DFT results

We ran DFT (PBEsol) on the (101̄0) surface of Sr-Pt-Bi compound Sr₆PtBi₂ (No. 189) (film 7.6 angstroms in thickness) and found that its E_surf is 0.50 J/m^2.